We ran DFT-r2SCAN on Mg3Pd [P63cm] (r2SCAN structure) and found that its average carrier speed at the Fermi level is 7.61 ×10⁵ m/s.